Simulation summary

TlGaTe₂ (space group I4/mcm), (100) slab, 12.5 Å thick film by r²SCAN → ionization potential 5.59 eV
HfTiO₄ (space group I4₁/amd), (110) slab, 7.2 Å thick film by PBE → ionization potential 7.51 eV